DFT results

B1 Li1 S2 (I-42d); DFT-r2SCAN; E_form -0.94 eV/atom
RbAgCdSe2 (rubidium silver cadmium selenide) (I-4m2); DFT-HSE06; density 5.455 g/cm^3; average nearest-neighbor distance 2.935 angstrom; cell parameter a 4.390 angstrom; cell parameter along the c axis 14.65 angstrom; avg. distance from Rb to its 8 NNs 3.701 angstrom